DFT results

Within r2SCAN+rVV10, the point defect Ta_Cd in Mg₃CdTe₄ (#215) (an ordered alloy) is found to have a Bader charge on Ta for defect charge state q = +3 of 1.57 e, a Bader charge on Ta for defect charge state q = +2 of 1.44 e, a Bader charge on Ta for defect charge state q = +1 of 1.26 e and a Bader charge on Ta for defect charge state q = 0 of 1.01 e.

Zr on Si's site next to interstitial Cu in alpha-quartz SiO2 (P3221) (charge +2, spin 1/2, about C1 symmetry, nucleus: Cu with 4 O at 1.88 to 2.28 Å, part of the defect and with the most spin) was studied in DD-PBE0 on HSE06 geometries (remark: transition-metal guests' couplings missed their lab check; the orbital term is left out, and may be large), where its dipolar ⁶³Cu hyperfine coupling A_dip (A∥ = A_iso + 2A_dip) equals 294 MHz.

Within GGA-PBEsol, the band of the S-C stretch of CH2 bonded to C and S (one mode per cell) at the reacting site after the step EtSH → SEt* + H* (EtSH dissociates at a bond to H) on uncovered (111) face of copper (0.9 nm² cell) (remark: such values missed their lab check in r2SCAN+rVV10; the product may have lower forms) is found to have a harmonic normal-mode frequency of 604 1/cm.

The band of the antisymmetric deformation of CH3 bonded to C (mixed with the antisymmetric deformation of CH3 bonded to N; scissor of CH2 bonded to C and N; 7 modes per cell) at the reacting site after the step N-H* + Hf(NEtMe)4 → N-Hf(NEtMe)3* + HNEtMe on Si(100)-(2×1), with one NH2 and one H on each dimer, and every NH2 on the same side of the row (1.2 nm² cell) was studied in GGA-PBEsol (remark: the product may have lower forms), where its intensity-weighted average harmonic wavenumber equals 1418 1/cm.

Interstitial I (Iᵢ) diffusion in IrAl (#221) (at the highest saddle for diffusion in three dimensions, I next to 3 Al and 5 Ir, host Al displaced off the lattice sites) was studied in r²SCAN (remark: the real crystal is probably full of vacancies, unlike this ideal one), where its lower I vibrational frequency ħω normal to the jump path in a rigid host lattice equals 30 meV and its higher vibrational energy ħω of I perpendicular to the migration path (host atoms fixed) equals 35 meV.

Within BEEF-vdW on rev-vdW-DF2 geometries, an ordered monolayer of the phosphonic acid C6H7O3P (R-PO(OH)2 → RPO3* + H2, R = phenyl) on clean Ta(110) single-crystal surface (remark: not checked against measurements; a small difference, which magnifies errors) is found to have a grafting energy per additional molecule between grafting densities of 3.72 and 4.35 nm⁻² (negative = favourable) of -3.3 eV and a grafting energy per additional molecule between grafting densities of 4.35 and 5.21 nm⁻² (negative = favourable) of 0.1 eV.

Within LAK on r2SCAN geometries, an In atom (with a share of the trapped electrons; neighbours O at 2.07, 2.17, 2.32 and 2.45 Å; nearest metal Ga at 2.96 Å; 1.64 Å from the defect) at an O vacancy (charge 0; the missing O was bonded to 3 In and 1 Ga; nearest metals In at 1.6 Å, In at 2.0 Å, Ga at 2.4 Å, In at 2.4 Å and In at 3.7 Å) in indium gallium oxide (amorphous, 1 In per 1 Ga) (remark: such values missed their lab check, which had only other elements; a learned potential made the glass; the sign means little, as η is near 1) is found to have a quadrupole coupling constant C_Q of ¹¹⁵In of -315 MHz and an EFG asymmetry parameter η of 0.94.

rutile GeO₂ (P42/mnm) doped with W on 6.25% of the Ge sites (2.2×10²¹ cm⁻³) (periodic array of neutral dopants, at the undoped r2SCAN lattice, site symmetry mmm, no spin-orbit coupling) was studied in r²SCAN (remark: not checked against measurements; another form is close in energy, and other methods may prefer it; dopant states pin the Fermi level, so the carrier count is an estimate), where its band center of the lowest majority-spin W d-derived CB state above the valence-band maximum equals 2.85 eV, its bottom of the lowest W d level in the majority-spin channel of the conduction band, relative to the valence band maximum equals 2.75 eV, its upper edge of the lowest majority-spin W d band in the conduction band, above the VBM equals 2.90 eV, its lowest majority-spin W d-level occupancy in the CB equals 96 % and its fraction on W of the lowest W d level in the majority-spin conduction band equals 69 %.